Simulation summary

vanadium niobium tantalum carbide VNb2TaC4 (Pmm2), fixed TiNb2TaC4 cell by HSE06 hybrid DFT => electronic density of states near the Fermi level (within about 0.2 eV) 0.332 states/eV per atom
Sr-Zn compound Sr4Zn (I4/m) by optB88-vdW => electronic density of states near the Fermi level (within about 0.2 eV) 1.170 states/eV per atom